Calculated properties

Compound & Space group & System & Theory & Mean outward shift of the defect site's first shell of neighbours [Å] & Largest shift of a host atom [Å] \\
\hline
MgY$_2$AlN & P4/mmm, no. 123 & point defect V$_{Y}^{0}$, 30 atoms per supercell & DFT (r2SCAN) & 0.136 & 0.346 \\
ordered In$_{0.875}$Ga$_{0.125}$Se$_{0.625}$S$_{0.375}$ & P3m1, no. 156 & point defect V$_{Se}^{0}$ (site 2 of 5), 48 atoms per supercell & r2SCAN+D3(BJ) & -0.378 & 0.380 \\